Computed values

When SiGe3N4O2 (P1, triclinic) is calculated with PBE+D3 (remark: doubtful), the hole mass (harmonic mean over directions) is 2.432 m_e.

When a neutral Te antisite on the In site in a sheet of GeIn2Te4 (28-atom supercell) is calculated with r²SCAN, the height between the outermost atoms is 10.45 Å.

We ran GGA-PBE on Ag5Bi (R32, rhombohedral) and found that its density is 10.34 g/cm³, its mean distance to the nearest neighbour is 2.978 Å, its lattice constant a is 5.352 Å, its lattice constant c is 14.54 Å and its mean distance from Ag to its 12 nearest neighbours is 3.048 Å.

As measured, undoped BiSCl (SbSI type, Pnma) has a band gap of 1.89 eV. When a neutral H interstitial in demicheleite-(Cl) (BiSCl) (Pnma) (24-atom cell) is calculated with r2SCAN+rVV10, the calculated widest gap near the Fermi level is 1.790 eV and the calculated gap between filled and empty levels is 0.000 eV.

When a (010)-oriented FePdNi surface (Imm2, orthorhombic) (5.3 Å thick layer) is calculated with LDA, the magnetic moment is 1.37 μB per atom.

We ran HSE on a Bi atom occupying a Te lattice site (3-fold site) in a sheet of GeSb2Se2Te2 (site fraction 1/8) (remark: doubtful) and found that its ionization energy is 4.83 eV.

We ran r²SCAN on neutral interstitial O in Zn4SSeTe2 (Cm, monoclinic) (32-atom cell, chemical potentials of the pure elements) and found that its formation energy is -0.24 eV.

When a (010)-oriented Mg2CdZnO4 surface (Cm, monoclinic) (6.7 Å thick layer) is calculated with GGA-PBE, the calculated band gap is 1.76 eV.

We ran MACE-MPA-0 (machine-learned potential) on an Al substitutional in c-Si (site fraction 1/32) and found that its substitution energy is 0.50 eV.

When Nb3S2O2 (Pm, monoclinic) is calculated with LDA, the density of states within about 0.4 eV of the Fermi level is 0.389 states/eV per atom.

We ran GGA-PBE on a (100)-oriented Pb2Si3C5 surface (C2, monoclinic) (7.5 Å thick layer) and found that its mean distance to the nearest neighbour is 1.885 Å, its distance between the film's outermost nuclei is 8.257 Å and its shortest distance between two atoms is 1.538 Å.

When Ca2SnHfO6 (P4mm, tetragonal) is calculated with MACE-MPA-0 (machine-learned potential), the volume is 13.9 Å³ per atom.

When a (11-20)-oriented TaGe2Sb surface (R3m, rhombohedral) (7.3 Å thick layer) is calculated with GGA-PBE, the density of states within about 0.2 eV of the Fermi level is 0.439 states/eV per atom.

We ran SevenNet-l3i5 (machine-learned potential) on MgZn3Cl8 (P1) and found that its bulk modulus is 5 GPa.

We ran GGA-PBEsol on the (110) surface of GaSnTe2 (P4/mmm) (9.1 Å film) and found that its work function is 4.64 eV.

We ran WC on a neutral Ge-site vacancy (site 1 of 2) in SiGe3O8 (Immm, orthorhombic) (36-atom supercell) (remark: doubtful: the moment doesn't fit the electron count, so bands are partly filled on this k-mesh) and found that its net spin moment of the cell is 3.507 μB and its largest spin moment on one atom is 0.586 μB.